First-principles data

Task: estimate the MACE-MPA-0 (machine-learned potential) result for MgIn2GeO6 (P-6m2) (remark: without LO-TO splitting).
Answer: ω_max(Γ) 731 cm^-1

Q: What does DFT (PBEsol) give for NaSr2SiI (P4mm, no. 99) (-2% uniaxial deformation along [001])?
A: The elastic strain energy is 1.614 meV per atom and the uniaxial stress (tension positive) is -0.564 GPa.

Task: estimate the DFT (PBE) result for Zr3Si3N8 (Imm2, no. 44).
Answer: formation energy per atom -0.96 eV per atom

Task: estimate the DFT (PBE) result for Sc2InN3 (Immm, no. 71).
Answer: unit-cell parameter a 3.253 Å, b-axis lattice constant 4.588 Å, c lattice constant 9.687 Å, crystal density 5.667 g cm⁻³ and mean nearest-neighbour distance 2.248 Å